Calculated properties

- Zr2Sn3Se10 in C2/m, sheet, 1 layer: LDA ionisation energy 5.97 eV
- KNaZnSe2 in C2/c, (001) facet, film thickness 5.4 Å: GGA-PBEsol ionisation energy 4.61 eV
- CaPb in P4/mmm, (110) surface, 12.6 Å film: r²SCAN specific surface energy 0.53 J/m2
- La2CuAl6Si4 in R-3m, (10-11) facet, film thickness 3.6 Å: GGA-PBEsol calculated band gap 0.00 eV